Calculated properties

Li2TlLuO4 (lithium thallium lutetium oxide) in P21/m / r2SCAN, of the electrons alone / refractive index (RI): 2.074 / birefringence magnitude: 0.157
tetragonal In2S3 / derived from perturbation theory for the dielectric response (r2SCAN) / maximum refractive index n over all polarization directions: 2.52 / average In BEC: 3.35 e
HF in Cmc21 / r²SCAN / density: 1.90 g/cm3 / energy relative to competing phases: -557 meV/atom / cohesive energy E_c: 3.25 eV/atom; vs experimental value: density 1.653 g/cm³ (solid, 179.4 K)
Tl2FeGaS4 (thallium iron gallium sulfide) in C2 / r2SCAN+rVV10 / density: 5.81 g/cm3 / energy relative to competing phases: 73 meV/atom / cohesive energy E_c: 3.71 eV/atom